At the DFT (PBEsol) level, Ba2PbSnO6 (barium lead tin oxide) (P4/mmm, #123) shows an energy of formation of -2.0 eV per atom.